Computed values

WCl on W(110); optB88-vdW//rev-vdW-DF2 (remark: the same calculation in rev-vdW-DF2 missed its lab check; some starts fell apart, so it may be short-lived); formation energy relative to W(s), HCl(g) and H2(g) -0.79 eV
amorphous SiO2 with 4.1 OH per nm², surface Si atom (bonded to 4 O; 1.7 Å below the surface's top heavy atom; one of 7 alike); r2SCAN ΔSCF on r2SCAN+rVV10 geometries (remark: its lab check passed, but had no case like this; one small patch, and a learned potential made the glass; the surface is metastable, as it has a lower form); Si 2p3/2 binding energy (referenced to the vacuum level, calibrated to one measured line) 108.88 eV; Si 2p3/2 relative binding energy (substrate line set to zero) 0.02 eV; initial-state Si 2p3/2 chemical shift referenced to the substrate signal -0.22 eV; final-state contribution to the Si 2p3/2 core-level shift relative to the substrate peak 0.24 eV
reaction MeCpH* → (MeCp)* + H* on Ir(111), MeCpH: 1-methylcyclopentadiene; harmonic transition-state theory on r2SCAN+rVV10//rev-vdW-DF2 (remark: the same calculation in rev-vdW-DF2 missed its lab check on barriers); lg(k_fwd/s⁻¹) at 200 °C 8.6; lg(k_fwd/s⁻¹) at 300 °C 9.4; lg(k_fwd/s⁻¹) at 400 °C 10.0; log₁₀(k_−1/s⁻¹), reverse step, per site with θ = 1 for each reacting adsorbate, T = 300 °C 4.4; base-10 logarithm of the reactive sticking coefficient at 300 °C 0.0
TiBr4 + CH3 → TiBr3 + CH3Br (abstraction, gas phase); r2SCAN-D4//ωB97X-D3(BJ) (remark: the same calculation in ωB97M-V missed its lab check on transition metals' reaction enthalpies); ΔHr(T = 298 K) 55.4 kJ mol⁻¹
gaseous TeOF3, name: trifluorooxotellurium; ωB97X-D3(BJ); lowest Hirshfeld spin population among the fluorine atoms -0.01; max. Hirshfeld spin on any one F atom 0.04
bare amorphous InGaZnO4, C atom (in C2H6Al; bonded to 3 H and Al, and to Zn of the surface) of reacted AlMe3 (split into C2H6Al (on O and Zn) and CH3 (on In)), coverage 0.86 per nm²; r2SCAN+rVV10 (remark: one small patch, and a learned potential made the glass; other products may be lower); minimum bond distance r_min(C–H) 1.09 Å; maximum C–H bond length 1.11 Å; C-Al bond distance 2.09 Å; r(C_ads–Zn_surf) 2.21 Å; Δz above the uppermost heavy atom of the adsorbate-free surface 0.4 Å
an isolated pair of neutral P and Sb atoms, lowest electronic state found, classical scattering by the repulsive part of the potential, by centre-of-mass energy; scalar-relativistic PBE0 (remark: not checked against measurements); elastic momentum-transfer cross section Qm at 100 eV 4.17 Å²; elastic momentum-transfer cross section Qm at 300 eV 2.48 Å²; elastic momentum-transfer cross section Qm at 1000 eV 1.29 Å²
overlayer of (CH3)3CN on Al-terminated Al3Ta(110), 1.4 nm² of surface per periodic cell; optB88-vdW//rev-vdW-DF2 (remark: not checked against measurements; the surface itself rearranges; may be far too high, as forms that rebuild the surface were set aside); average formation energy ΔE_form per adsorbed species at 5.0 adsorbates/nm², with gaseous CH4, NH3 and H2 as references 2.99 eV
the reaction NiO(Cp)* → NiO* + (Cp)* on Ni(111); optB88-vdW//rev-vdW-DF2 (remark: the same calculation in rev-vdW-DF2 missed its lab check); Ea from the adsorbed reactant 0.49 eV
Mo(H2O)N* → MoN* + H2O* on the Mo/N-terminated β-Mo2N(001) surface; rev-vdW-DF2 (remark: this method puts whole depositions too far uphill); ΔEr (each adsorbed species calculated separately) 0.31 eV
shorted parallel-plate capacitor made of (0001)-oriented WZ ZnO and (111)-oriented, nitrogen-terminated NbN electrodes, single-domain film of 8 cation layers, sharp interfaces, rocksalt NbN electrodes strained to the film lattice; r2SCAN+rVV10 (remark: this method missed its lab check; an electrode reconstructed; sensitive to the k-mesh; carriers spilled into the film in r2SCAN+rVV10, so barriers and fields reflect a pinned band edge, not the interface; includes any change in the interface's bonding); n-type SBH difference between polarization states (away from minus toward the electrode) -0.55 eV; electron barrier change ΔΦn upon switching, scaled to the thick-film limit (polarization away from the electrode minus toward it) -0.54 eV; eff. screening length -0.028 Å
aqueous complexation equilibrium Ag(NH2OH)(H2O)3⁺ + NH2OH = Ag(NH2OH)2(H2O)⁺ + 2 H2O, ligand, in any protonation state: hydroxylamine; LC-ωPBE-D3(BJ)/SMD//B3LYP-D4 with no outer waters (remark: the same calculation in ωB97M-V/SMD missed its lab check; the method's mean absolute error on like measurements is 8.8 log units); base-10 logarithm of the binding constant K at 25 °C 4.5
thermal ALD of Al3Sc on Al/Sc-terminated Al3Sc(111) from ScBr3, then AlH3(N(CH3)3), doses: 10 Pa for 2 s then 100 Pa for 10 s, with 5 s purges; a mean-field microkinetic model on RPBE//rev-vdW-DF2 (worse than guessing on published processes) (remark: this model missed its lab check; saturation is unsure, as dense layers rebuild the surface; the cycles deposit an excess of the co-reactant's metal; the co-reactant alone keeps depositing its own metal); net Al deposition per ALD cycle at 100 °C 19000 atoms/nm²; net Sc deposition per ALD cycle at 100 °C 0.00 atoms/nm²; net Al deposition per ALD cycle at 200 °C 1.1e+06 atoms/nm²; net Sc deposition per ALD cycle at 200 °C 0.053 atoms/nm²; net Al deposition per ALD cycle at 300 °C 7.8e+06 atoms/nm²; net Sc deposition per ALD cycle at 300 °C 0.069 atoms/nm²
gas-phase reaction Ir(iPr-amd)(chd) → Ir(chd) + iPr-amd, chd: 1,3-cyclohexadiene, iPr-amd: N,N'-diisopropylacetamidinato; ωB97M-V//PBE0-D3(BJ) (remark: not checked against measurements); bond-breaking enthalpy at 298 K 497.6 kJ mol⁻¹; Gibbs free energy change of the reaction at 298 K and 1 bar 434 kJ mol⁻¹; Gibbs free energy change of the reaction at 500 K and 1 bar 387 kJ mol⁻¹; Gibbs free energy change of the reaction at 700 K and 1 bar 341 kJ mol⁻¹
BN [F-43m], O on N's site, net spin 0 μB at charge +1 and 1 μB at charge 0; DD-r2SCAN (remark: one charge is never the lowest (negative U)); (+/0) thermodynamic transition level above the valence band edge 5.88 eV; (+/0) thermodynamic transition level below the conduction band edge 0.80 eV; vs experiment: BN (h-BN, P63/mmc): defect level below the conduction band = 0.6 eV (for O, donor, O on N site); BN (hexagonal, P63/mmc): defect level below the conduction band = 0.56 eV (for O, donor, O on N site, temperature-dependent resistivity)
greenockite (cadmium(II) sulfide), Si_{Cd} defect; r2SCAN+rVV10 with HSE06 band edges (remark: a further charge may be stable); most positive thermodynamically stable charge state 2 e; q_min (lowest stable charge state) 0.00 e
CaF2 [Fm-3m], interstitial Ni; DFT (r2SCAN) (remark: the guest may have taken a host atom's site); shortest Ni–F separation, defect charge -1 1.91 Å
monoclinic (P21/c) HfO2 with Zr on 50% of the cation sites, with the dopants filling adjacent cation planes in turn, normal to the polar phase's c axis, stress-free, Hf16Zr16O64 cell; DFT (r2SCAN); smallest pseudocubic lattice constant 5.135 Å; intermediate pseudo-cubic cell parameter 5.201 Å; longest pseudocubic lattice parameter 5.314 Å
SiC (silicon carbide) [P63mc, hexagonal], C-site vacancy at the core of the Si-core basal 90° partial (Shockley type), 4H polytype, Burgers vector 1/3⟨1-100⟩, line along ⟨11-20⟩, glide plane (0001), core structure: glide set, with the double-period reconstruction, one defect per 12.3 Å of line; HSE06 on r2SCAN geometries (remark: not checked against measurements); ground-state charge of the core-segregated defect with EF at the middle of the band gap 0.00 e; ground-state charge of the defect in bulk material away from the dislocation, EF at the middle of the band gap 2 e; (+2/+1) transition level above the bulk valence band maximum for the defect at the dislocation core 1.07 eV; (+1/0) transition level above the bulk valence band maximum for the defect at the dislocation core 1.18 eV; (0/-1) transition level above the bulk valence band maximum for the defect at the dislocation core 2.33 eV; (-1/-2) transition level above the bulk valence band maximum for the defect at the dislocation core 2.69 eV
rutile TiO2 with 1 Al for Ti and 1 interstitial H in 8 formula units, lowest arrangement found, (110) film clamped to the lattice of SnO2, space group P1, the ideal rutile cell's axes a ≤ b, single domain at 0 K and fixed strain; r2SCAN+rVV10 with PBEsol's Born charges and ε∞ (remark: this method missed its lab check; the cell is polar, so this may be a frozen ferroelectric's response; r2SCAN+rVV10 missed a lab check of how strain shifts anatase's soft mode; undoped rutile TiO2 comes out much too soft); change in out-of-plane polarization from 0 to 1 MV/cm, for the softer sign of the field 4.64 μC/cm2; energy stored per unit volume at a through-thickness field of 1 MV/cm of the softer polarity 2.29 J/cm³
subsurface N interstitial at the Mo(321) stepped surface, 1.8 nitrogen atoms per nm², in the most stable of the sites lying up to 2.15 Å under the surface; rev-vdW-DF2 (remark: this method missed its lab check on pure metals); absorption energy of N relative to NH3(g) − 3/2 H2(g) (negative = exothermic) 0.69 eV; ΔE vs. N(ads) 1.49 eV
3C-SiC (F-43m) with Al on 6.25% of the Si sites (3.0×10²¹ cm⁻³), periodic array of neutral dopants, at the undoped r2SCAN lattice, no spin-orbit coupling; TASK on r2SCAN geometries (remark: the same calculation in HSE06 missed its lab check); rigid-band m*_opt of the dopant-free host at matched hole concentration 0.698 m0; unscreened Drude plasma frequency of the pure host with equivalent rigid-band hole doping 2.44 eV
hexagonal molybdenum phosphide; r2SCAN+SOC (remark: not checked against measurements); dimensionless electron–phonon coupling λel-ph 0.282; transport electron-phonon coupling constant λtr along a 0.326; c-axis transport electron–phonon coupling constant 0.356; ω_log 28.8 meV
sinoite (disilicon dinitride oxide), Ar_{i} defect; hybrid DFT (HSE06) (remark: this charge state isn't settled); shortest Ar–O separation, defect charge 0 2.53 Å; shortest Ar–O separation, defect charge -2 2.54 Å